## rhombohedral Sc₂GaAlO₆ [R3, #146], neutral lithium interstitial defect, 40 atoms per supercell, pure elements as reference
vdW-DF2 results
remark: doubtful: it includes the strain energy of another functional's geometry
formation energy E_f: 1.83 eV

## tetragonal NbNiAl₂ [I-4m2, #119]
MACE-MPA-0 (machine-learned potential) results
shear modulus (VRH average): 34.66 GPa
polycrystalline Young's modulus (Hill): 96.44 GPa
elastic stiffness coefficient c11: 186.2 GPa
elastic stiffness coefficient c12: 181.4 GPa
elastic stiffness coefficient c13: 104.7 GPa
elastic stiffness coefficient c33: 190.8 GPa

## (001)-oriented monoclinic TiGeSi surface [C2/c, #15], slab thickness = 6.5 Å
DFT (PBEsol) results
work function: 4.02 eV

## Ta2CAl [R-3m], (11-20) surface, 9.2 Å film
DFT (PBE) results
calculated E_gap: 0.00 eV
expt.: bulk Ta2CAl (211 MAX phase, P63/mmc): band gap = 0 eV (a metal, no gap)

## (11-20)-oriented rhombohedral ZnSnAsSb surface [R3m, #160], slab thickness = 10.6 Å
PW91 results
conduction band minimum below the vacuum level: 4.37 eV

## (100)-oriented orthorhombic Ga₃Al₂PSb₄ surface [Imm2, #44], slab thickness = 8.5 Å
DFT (PBEsol) results
conduction band minimum below the vacuum level: 4.32 eV

## monoclinic WMoS₂Se₂ [Cm, #8]
PBE+D3(BJ) results
direction-averaged hole mass m_h (harmonic mean): 0.767 m_0

## monoclinic chromium(III) chloride, two-dimensional (2D) nanosheet, 1-layer-thick film
HSE06 hybrid DFT results
maximum atom-resolved spin moment: 3.003 Bohr magnetons